Q: What does DFT (LDA) give for 2H-tantalum disulfide?
A: The density of electronic states g(E) within roughly 0.2 eV on either side of the Fermi level is 0.762 states/eV per atom.

Task: estimate the DFT-r2SCAN result for a (11-20)-oriented AsGaInN surface [R3m] (film thickness 7.2 Å).
Answer: average nearest-neighbor distance 2.145 Å, distance between the top and bottom atomic planes of the slab 6.915 Å and closest atom–atom distance 1.923 Å

Q: What does DFT-PBEsol give for the point defect O_{N} in boron nitride (BN) [Cmc2₁] (+1.6% biaxial strain in the (11-20) plane, 1/16 doping)?
A: The a is 2.537 Å, the lattice constant b is 4.474 Å, the c-axis lattice parameter is 4.273 Å, the average nearest-neighbor distance at the 4-coordinate dopant site is 1.721 Å and the atomic volume change ΔΩ/Ω_0 is 0.104 %.

Task: estimate the r²SCAN+rVV10 result for the point defect Sb_{Ge} in GeMg₄Sn [P4/mmm] (1 in every 4 substituted) (remark: doubtful: it includes the strain energy of another functional's geometry).
Answer: substitutional energy 0.0 eV